Simulation summary

compound  symmetry  method  atomic volume [Å^3/atom]
BaNiAl4  Cmcm  r²SCAN  20